r2SCAN+D3(BJ) predicts that a neutral Rb antisite on the Ca site (Rb_Ca) in rhombohedral rubidium calcium chloride (RbCaCl3) in R3c, no. 161 (40-atom cell) has a M_tot per cell of 1 Bohr magnetons and a highest spin magnetic moment among all atomic sites of 0.104 Bohr magnetons.